Computed values

r2SCAN meta-GGA predicts that D022 Al3Nb has a near-Fermi-level density of states (DOS, window half-width ≈ 0.2 eV) of 0.115 states/eV per atom.

DFT (PBEsol) predicts that AsBrV (Cmmm) (at 2 GPa) has a cell volume per atom of 20.1 Å3/atom.